germanium monosulfide, sheet by MS2 => electron affinity 3.30 eV
bcc iron [Im-3m], (110) facet, 7.9 Å thick by MACE-MPA-0 (machine-learned potential) => surface energy γ 2.36 J m-2 [measured: Fe (Im-3m): mean surface energy 1.95 J/m²]
Al2Sc4InGaN8 [Cmmm] by PBEsol => average distance from Ga to its 6 nearest neighbors 2.193 Å
4H-zinc sulphide, (10-10) facet, 6.7 Å thick by HSE06@PBE => calculated band-gap energy 3.28 eV [measured: bulk ZnS (4H, P63mc): band gap 3.85 eV]